Simulation summary

[r2SCAN+rVV10] PdSeO₃ (P2₁/m, monoclinic): mean Bader basin volume (Pd) = 17.9 Å³, mean Bader basin volume (Se) = 15.3 Å³, mean Bader basin volume (O) = 13.7 Å³
[r2SCAN meta-GGA] Zr₄SiTe₂ (I4/mcm, tetragonal): mean Bader basin volume (Zr) = 17.0 Å³, mean Bader basin volume (Si) = 19.4 Å³, mean Bader basin volume (Te) = 34.9 Å³
[r2SCAN meta-GGA] Tl2SeCl2F4 (I4/mmm): mean Bader basin volume (Tl) = 30.0 Å³, mean Bader basin volume (Se) = 10.6 Å³, mean Bader basin volume (Cl) = 27.7 Å³, mean Bader basin volume (F) = 15.3 Å³
[r2SCAN meta-GGA] Zn₂PtSr₂ (C2/m, monoclinic): mean Bader basin volume (Sr) = 21.5 Å³, mean Bader basin volume (Pt) = 34.0 Å³, mean Bader basin volume (Zn) = 27.8 Å³
[r2SCAN meta-GGA] AgHf₃C (Cmcm, orthorhombic): mean Bader basin volume (Hf) = 15.7 Å³, mean Bader basin volume (Ag) = 26.0 Å³, mean Bader basin volume (C) = 14.5 Å³
[r2SCAN meta-GGA] GaBaAsF (P4/nmm, tetragonal): mean Bader basin volume (Ba) = 25.6 Å³, mean Bader basin volume (Ga) = 18.4 Å³, mean Bader basin volume (As) = 30.4 Å³, mean Bader basin volume (F) = 15.5 Å³
[r2SCAN meta-GGA] TiRh2Cu (P4/mmm): mean Bader basin volume (Ti) = 9.0 Å³, mean Bader basin volume (Rh) = 16.6 Å³, mean Bader basin volume (Cu) = 11.5 Å³
[r2SCAN meta-GGA] La2MgAg3 (P-3m1): mean Bader basin volume (La) = 23.8 Å³, mean Bader basin volume (Mg) = 9.5 Å³, mean Bader basin volume (Ag) = 31.1 Å³
[r2SCAN+rVV10] TlScTe2 (P63/mmc): mean Bader basin volume (Tl) = 31.3 Å³, mean Bader basin volume (Sc) = 12.0 Å³, mean Bader basin volume (Te) = 40.5 Å³
[r2SCAN meta-GGA] ZnRh₃C (Pm3̄m, cubic): mean Bader basin volume (Rh) = 15.1 Å³, mean Bader basin volume (Zn) = 11.9 Å³, mean Bader basin volume (C) = 6.8 Å³
[r2SCAN meta-GGA] Cu₆Sr₂Ge₂P₃ (I4/mmm, tetragonal): mean Bader basin volume (Sr) = 17.0 Å³, mean Bader basin volume (Cu) = 13.5 Å³, mean Bader basin volume (Ge) = 19.6 Å³, mean Bader basin volume (P) = 20.1 Å³
[r2SCAN meta-GGA] IrRhCo₄ (Immm, orthorhombic): mean Bader basin volume (Co) = 10.3 Å³, mean Bader basin volume (Rh) = 14.9 Å³, mean Bader basin volume (Ir) = 16.9 Å³
[r2SCAN meta-GGA] Pt₃Pd₄Fe (Pmmn, orthorhombic): mean Bader basin volume (Fe) = 9.9 Å³, mean Bader basin volume (Pd) = 14.9 Å³, mean Bader basin volume (Pt) = 16.4 Å³
[r2SCAN meta-GGA] Nb4C3As (P63/mmc): mean Bader basin volume (Nb) = 11.7 Å³, mean Bader basin volume (C) = 11.8 Å³, mean Bader basin volume (As) = 19.6 Å³
[r2SCAN meta-GGA] Fe₂RaS₄ (I4/m, tetragonal): mean Bader basin volume (Ra) = 31.5 Å³, mean Bader basin volume (Fe) = 11.2 Å³, mean Bader basin volume (S) = 28.0 Å³
[r2SCAN meta-GGA] Ga₆Sm (P4/nbm, tetragonal): mean Bader basin volume (Sm) = 19.8 Å³, mean Bader basin volume (Ga) = 19.2 Å³
[r2SCAN+rVV10] Bi₂PrK₃Se₆ (C2/m, monoclinic): mean Bader basin volume (K) = 21.5 Å³, mean Bader basin volume (Pr) = 21.0 Å³, mean Bader basin volume (Bi) = 23.9 Å³, mean Bader basin volume (Se) = 38.4 Å³
[r2SCAN meta-GGA] AuIrZr₂ (Amm2, orthorhombic): mean Bader basin volume (Zr) = 13.6 Å³, mean Bader basin volume (Ir) = 25.5 Å³, mean Bader basin volume (Au) = 24.6 Å³
[r2SCAN+rVV10] Sn₂ScCsCl₈ (P3̄, trigonal): mean Bader basin volume (Cs) = 38.8 Å³, mean Bader basin volume (Sc) = 9.4 Å³, mean Bader basin volume (Sn) = 23.6 Å³, mean Bader basin volume (Cl) = 32.0 Å³
[r2SCAN meta-GGA] Rh₈Mg (I4/mmm, tetragonal): mean Bader basin volume (Mg) = 4.9 Å³, mean Bader basin volume (Rh) = 15.2 Å³
[r2SCAN+rVV10] Cs2NaBAs2 (C2/m): mean Bader basin volume (Cs) = 40.9 Å³, mean Bader basin volume (Na) = 11.1 Å³, mean Bader basin volume (B) = 16.3 Å³, mean Bader basin volume (As) = 44.8 Å³
[r2SCAN meta-GGA] Ni₂CaSi₂ (I4/mmm, tetragonal): mean Bader basin volume (Ca) = 12.4 Å³, mean Bader basin volume (Ni) = 14.7 Å³, mean Bader basin volume (Si) = 16.9 Å³
[r2SCAN+rVV10] C₃₆H₁₂F₄N₄ (P1̄, triclinic): mean Bader basin volume (C) = 9.5 Å³, mean Bader basin volume (H) = 6.7 Å³, mean Bader basin volume (N) = 22.9 Å³, mean Bader basin volume (F) = 14.4 Å³
[r2SCAN+rVV10] CaLa2Te4 (I-42d): mean Bader basin volume (Ca) = 15.0 Å³, mean Bader basin volume (La) = 23.0 Å³, mean Bader basin volume (Te) = 40.8 Å³
[r2SCAN meta-GGA] Ag₄ZrY₅ (P4/mmm, tetragonal): mean Bader basin volume (Y) = 17.9 Å³, mean Bader basin volume (Zr) = 35.7 Å³, mean Bader basin volume (Ag) = 30.3 Å³
[r2SCAN meta-GGA] Hf2PtAu6 (C2/m): mean Bader basin volume (Hf) = 12.6 Å³, mean Bader basin volume (Pt) = 19.5 Å³, mean Bader basin volume (Au) = 19.4 Å³
[r2SCAN meta-GGA] Ga₂Cu₃Pd₄ (P3̄m1, trigonal): mean Bader basin volume (Pd) = 16.0 Å³, mean Bader basin volume (Cu) = 11.4 Å³, mean Bader basin volume (Ga) = 11.5 Å³
[r2SCAN meta-GGA] AlCo₄Zr (F4̄3m, cubic): mean Bader basin volume (Zr) = 13.1 Å³, mean Bader basin volume (Co) = 13.6 Å³, mean Bader basin volume (Al) = 10.6 Å³
[r2SCAN meta-GGA] Cr₄GaMnS₈ (F4̄3m, cubic): mean Bader basin volume (Mn) = 13.7 Å³, mean Bader basin volume (Ga) = 13.8 Å³, mean Bader basin volume (Cr) = 9.8 Å³, mean Bader basin volume (S) = 23.5 Å³
[r2SCAN meta-GGA] Zr2Ru5Si3 (Cmc21): mean Bader basin volume (Zr) = 12.7 Å³, mean Bader basin volume (Ru) = 17.5 Å³, mean Bader basin volume (Si) = 11.8 Å³
[r2SCAN meta-GGA] LaCo3Ga2 (P6/mmm): mean Bader basin volume (La) = 20.3 Å³, mean Bader basin volume (Co) = 14.1 Å³, mean Bader basin volume (Ga) = 15.3 Å³
[r2SCAN meta-GGA] Mn₁₁TiZr (Cm, monoclinic): mean Bader basin volume (Zr) = 16.4 Å³, mean Bader basin volume (Ti) = 12.0 Å³, mean Bader basin volume (Mn) = 15.4 Å³